Computed values

| Crystal | Case | Theory | Remark | Lowest segregation energy, referenced to an interstitial site in bulk Mo (negative values favour segregation) [eV] |
|---|---|---|---|---|
| N at the Σ11 (113)[1-10] STGB in bcc Mo | one impurity atom per 0.99 nm² | r2SCAN | this method missed its lab check | -2.53 |